Calculated properties

Task: estimate the PET-OMAD-S (machine-learned potential) result for Pt₂Cu₅Ni intermetallic (space group I4/mmm) ((100)-plane biaxial strain: -2%).
Answer: energy relative to the unstrained cell 9.173 meV/atom and mean in-plane stress, positive in tension -6.061 GPa

Q: What does HSE06 hybrid DFT give for Rb₂KAu₃Sb₂ (rubidium potassium gold antimonide) (space group R3̄m) (under 2 GPa pressure)?
A: The volume is 31 Å³ per atom.